triclinic Na$_{4}$Li$_{4}$HfSnO$_{8}$ (P$\bar{1}$) / vdW-DF-C09 (remark: doubtful) / directionally averaged hole effective mass (harmonic mean): 1.436 m_e